Calculated properties

Within BEEF-vdW, LiBC7 in No. 62 is found to have a cell volume per atom of 9.3 Å3/atom. Ca3N2 in C2/m was studied in a fit to the RPA's screening (on r2SCAN's bands), where its screening wavenumber equals 1.31 Å⁻¹. La3Fe4Sn13 in No. 223 (double counting: fixed, bands: pbesol, kelvin: 600) was studied in PBEsol+DMFT at 600 K with a fixed double counting, where its magnetic-ion share of the DMFT DOS at the gap edge where that share is smaller (0 if gapless or if a wide band sets the gap) equals 0.00 %. Mn2Sc2S5 in No. 12 was studied in r2SCAN+rVV10, where its maximum on-site magnetic moment equals 4.27 Bohr magnetons, its saturation magnetic polarisation Js equals 0.00 T and its ferromagnetic stabilization energy relative to the lowest competing magnetic order equals -50 meV per magnetic atom.